r2SCAN predicts that Eu2Ir2GeC (Immm) has a width of the energy range where the principal components of Re ε differ in sign of 0.00 eV and an average imaginary part of the interband relative permittivity (800–2500 nm) of 28.
r2SCAN predicts that Sr2Ir4Ge3As (P-4m2) has a width of the energy range where the principal components of Re ε differ in sign of 0.00 eV and an average imaginary part of the interband relative permittivity (800–2500 nm) of 35.